{"formula": "a single Na adatom on monolayer WSe2", "xc": "DFT-PBEsol", "remark": "the same calculation in r2SCAN+rVV10 missed its lab check on metal adatoms", "adatom adsorption energy, E_ads = E(slab+atom) − E(slab) − E(atom) [eV]": -0.692}